[ωB97M-V/SMD//B3LYP-D4] breaking of the silicon-silicon bond in Si(OH)₂F-SiH₃ (a molecular model of silicon) by the HF₂⁻ ion in water, plus 3 explicit H2O, etchant conc. 1 M, proceeding associatively (remark: this method missed its lab check): electronic energy of the product complex relative to the separated reactants = -192.3 kJ/mol
[ωB97M-V/SMD//B3LYP-D4] aqueous-phase scission of the indium–antimony bond in InCl₂(H₂O)-SbH₂ (a molecular model for InSb) by HBr, 3 extra explicit H2O, [preassociated etchant] = 1 M, via initial coordination of the entering group to the metal (remark: this method missed its lab check; includes the metal's uptake of water; the metal may hold too few waters): electronic energy of the product complex relative to the separated reactants = -47.5 kJ/mol
[ωB97M-V/SMD//B3LYP-D4] the aqueous cleavage of the Ge-O bond of Ge(OH)3-OGe(OH)3 (a cluster model of GeO2) by HF, 3 further explicit waters, etchant at 1 mol/L, associative path (remark: this method missed its lab check): electronic energy of the product complex relative to the separated reactants = -71.9 kJ/mol
[ωB97M-V/SMD//B3LYP-D4] F⁻-induced Ge–Si bond scission in the SiGe model cluster Ge(SiH₃)(OH)₂-SiH₃ in water, 1 further explicit water, etchant at 1 mol/L, associative path (remark: this method missed its lab check; with so few waters the separated reactants lie too high, so the etchant seems too reactive): electronic energy of the product complex relative to the separated reactants = -39.0 kJ/mol
[ωB97M-V/SMD//B3LYP-D4] aqueous-phase scission of the boron–oxygen bond in B(OH)₂-OB(OH)₂ (a molecular model for B₂O₃) by H₃PO₄, plus 3 explicit H2O, etchant conc. 1 M, proceeding associatively (remark: this method missed its lab check): electronic energy of the product complex relative to the separated reactants = -47.9 kJ/mol
[ωB97M-V/SMD//B3LYP-D4] Si–N bond scission by aqueous HF/CH3COOH in the SiN_x model cluster Si(OH)₃-N(SiH₃)₂, associative route in 1 M pre-associated etchant with 3 extra explicit solvent waters (remark: this method missed its lab check): electronic energy of the product complex relative to the separated reactants = -98.5 kJ/mol
[ωB97M-V/SMD//B3LYP-D4] the aqueous cleavage of the Si-O bond of Si(OH)3-OH by NH2OH (by its O), 3 further explicit waters, etchant at 1 mol/L, associative path (remark: this method missed its lab check): electronic energy of the product complex relative to the separated reactants = -33.4 kJ/mol
[ωB97M-V/SMD//B3LYP-D4] Si–O bond cleavage in Si(OSiH₃)₃-OH (a cluster model of SiO₂) by HF₂⁻ in aqueous solution, plus 3 explicit H2O, etchant conc. 1 M, proceeding associatively (remark: this method missed its lab check): electronic energy of the product complex relative to the separated reactants = -88.2 kJ/mol
[ωB97M-V/SMD//B3LYP-D4] aqueous-phase HF₂⁻ attack cleaving the Zr–N linkage of the Zr(OH)₃-NH₂ cluster representing an oxidized zirconium nitride surface, with 3 extra explicit water molecules and 1 M etchant, route where the new group first attaches to the metal (remark: this method missed its lab check; includes the metal's uptake of water; the metal may hold too few waters): electronic energy of the product complex relative to the separated reactants = -212.6 kJ/mol
[ωB97M-V/SMD//B3LYP-D4] Zr–N bond cleavage in Zr(OH)₃-NH₂ (a cluster model of an oxidized zirconium nitride surface) by H₃PO₄ in aqueous solution, with 3 extra explicit water molecules and 1 M etchant, route where the new group first attaches to the metal (remark: this method missed its lab check; includes the metal's uptake of water; the metal may hold too few waters): electronic energy of the product complex relative to the separated reactants = -234.0 kJ/mol
[ωB97M-V/SMD//B3LYP-D4] the aqueous cleavage of the Si-O bond of SiH2(OSiH3)-OSiH3 (a cluster model of hydrogen silsesquioxane) by HF with H3O⁺, 3 further explicit waters, etchant at 1 mol/L, its parts already together, associative path (remark: this method missed its lab check): electronic energy of the product complex relative to the separated reactants = -42.0 kJ/mol
[ωB97M-V/SMD//B3LYP-D4] aqueous cleavage of the Si-O bond of Si(OH)2-O in the ring Si(OH)2O(SiH2O)3 (a cluster model of SiO2) by HF, plus 3 explicit H2O, etchant conc. 1 M, proceeding associatively (remark: this method missed its lab check): electronic energy of the product complex relative to the separated reactants = -52.5 kJ/mol